Calculated properties

DFT-r2SCAN predicts that a neutral interstitial hydrogen atom in TaNb₅P₆ (space group C2, monoclinic) (36-atom cell) has a theoretical E_LUMO − E_HOMO of 0.000 eV.

DFT-HSE06 predicts that zinc replacing silver (site 1 of 2) in BeAg₂SiSe₄ (space group I4̄, tetragonal) (1 in 10) has a theoretical largest spacing between adjacent energy levels near the Fermi level of 2.216 eV and a theoretical E_LUMO − E_HOMO of 0.000 eV.

DFT-HSE06 predicts that the neutral platinum vacancy in Sc₃PtC (space group Imma, orthorhombic) (30-atom cell) has a density of states within about 0.4 eV of the Fermi energy of 0.565 states/eV per atom.

rev-vdW-DF2 predicts that HfZr₃Sb₂P₂ (space group Cm, monoclinic) has a density of states within about 0.4 eV of the Fermi energy of 0.311 states/eV per atom.